Calculated properties

- O at an interstitial site near the interface between (1-100)-oriented 4H-SiC and its SiO<sub>2</sub> overlayer, 0.1 Å into the amorphous SiO2 from interface 2, bonded to 3 Si at charge +2, bonded to 2 Si at charge -2: HSE (remark: one site in one model; its rebonding leaves an atom further out short of a bond; its depth differs with its charge; this method missed its lab check) thermodynamic charge-state transition energy (0/-2) measured from the valence band top of 4H-SiC 3.11 eV, 0/-2 transition level below the CBM of 4H-SiC 0.03 eV, (0/-2) charge transition level above the VBM of amorphous SiO<sub>2</sub> 5.60 eV, trap level (0/-2) below E<sub>C</sub> of a-SiO<sub>2</sub> 1.87 eV